shorted metal-ferroelectric-metal structure of Pca2_1 Hf0.5Zr0.5O2(111) with Ru(0001) as top and bottom electrodes, 6 cation planes thick, ordered alloy, hcp Ru strained to fit the film, abrupt single-domain model, polarization counted from cubic fluorite, with Ta in place of all the outermost cations and 1/2 O added for each outermost cation at its top interface, polarized toward the top interface, at the interface that the polarization points away from by r²SCAN+rVV10 (remark: not checked against measurements; the film became distorted at an interface) → areal number density of film O to electrode Ru contacts 11.0 per nm², min. contact length (film O to electrode Ru) 1.99 Å, average O(film)–Ru(electrode) contact distance 2.19 Å, areal number density of film Zr to electrode Ru contacts 17.7 per nm², min. contact length (film Zr to electrode Ru) 2.91 Å, average Zr(film)–Ru(electrode) contact distance 3.41 Å
a shorted capacitor of tetragonal (P4mm) BaTiO3 (001) between Ru-ended RuAl(001) electrodes, 17 cation planes thick, ending in BaO, CsCl-type RuAl strained to fit the film, abrupt single-domain model, at the interface that the polarization points away from by r²SCAN+rVV10 (remark: not checked against measurements; the electrode is strained by up to 5.9%) → areal number density of film O to electrode Ru contacts 6.4 per nm², min. contact length (film O to electrode Ru) 2.05 Å, average O(film)–Ru(electrode) contact distance 2.05 Å, areal number density of film Ba to electrode Ru contacts 31.8 per nm², min. contact length (film Ba to electrode Ru) 2.72 Å, average Ba(film)–Ru(electrode) contact distance 3.48 Å
tetragonal BaTiO3(001) film (space group P4mm) between two short-circuited RuO2-terminated SrRuO3(001) electrodes, 17 cation planes thick, ending in BaO, at -1% biaxial strain, cubic perovskite SrRuO3 strained to fit the film, abrupt single-domain model, at the interface that the polarization points away from by r²SCAN+rVV10 (remark: not checked against measurements) → areal number density of film O to electrode Ru contacts 6.5 per nm², min. contact length (film O to electrode Ru) 1.98 Å, average O(film)–Ru(electrode) contact distance 1.98 Å, areal number density of film Ba to electrode O contacts 26.0 per nm², min. contact length (film Ba to electrode O) 2.90 Å, average Ba(film)–O(electrode) contact distance 2.90 Å
tetragonal PbTiO3(001) film (space group P4mm) between two short-circuited RuO2-terminated SrRuO3(001) electrodes, 25 cation planes thick, ending in PbO, cubic perovskite SrRuO3 strained to fit the film, abrupt single-domain model, at the interface that the polarization points away from by r²SCAN+rVV10 (remark: not checked against measurements) → areal number density of film O to electrode Ru contacts 6.6 per nm², min. contact length (film O to electrode Ru) 1.92 Å, average O(film)–Ru(electrode) contact distance 1.92 Å